DFT results

crystal & space group & functional & result & experiment \\
\hline
GaInTe₂ & P6₃mc & r2SCAN meta-GGA & mass density 5.27 g/cm³; energy relative to competing phases 25 meV atom⁻¹; atomization energy per atom 2.88 eV/atom & - \\
C₉Os₂W₈ & R3̄m & r2SCAN meta-GGA & mass density 16.24 g/cm³; atomization energy per atom 7.86 eV/atom; electronic DOS g(E_F) 0.20 per eV per atom & - \\
Cl₉Cs₃Fe₂ & C2/m & r²SCAN+U+rVV10 & mass density 3.56 g/cm³ & - \\
ThCr2Si2-type Co₂Si₂Sr & - & DFT (PBE) & mass density 5.22 g/cm³; energy relative to competing phases -1 meV atom⁻¹; atomization energy per atom 4.68 eV/atom; electronic DOS g(E_F) 0.38 per eV per atom & - \\
Cs3Sb & Pm-3m & DFT (PBE) & mass density 1.96 g/cm³; energy relative to competing phases 148 meV atom⁻¹; atomization energy per atom 1.43 eV/atom; electronic DOS g(E_F) 0.54 per eV per atom & Cs3Sb (phase not stated): density 4.54 g/cm³ (X-ray density) \\
B₄Co₃Lu₂Rh₃ & P2/m & r2SCAN meta-GGA & mass density 10.43 g/cm³; energy relative to competing phases 34 meV atom⁻¹; atomization energy per atom 5.92 eV/atom; electronic DOS g(E_F) 0.28 per eV per atom & - \\
AsCuMg & P4/nmm & r2SCAN meta-GGA & mass density 5.50 g/cm³; energy relative to competing phases 22 meV atom⁻¹; atomization energy per atom 3.25 eV/atom & - \\
S₄TlV₂ & Imm2 & r2SCAN meta-GGA & mass density 4.91 g/cm³; energy relative to competing phases 30 meV atom⁻¹; atomization energy per atom 4.31 eV/atom & - \\